{"formula": "CrMoO6", "sg": "P42_12, #90", "xc": "LDA", "remark": "without LO-TO splitting", "top optical phonon [cm-1]": 1037}